Calculated properties

CaLa$_2$Pt$_2$(101) surface (P4/mbm, no. 127), 14.4 Å thick film; TASK (remark: doubtful: the run may have ended in a false, metastable or unconverged electronic or spin state); work function: 2.16 eV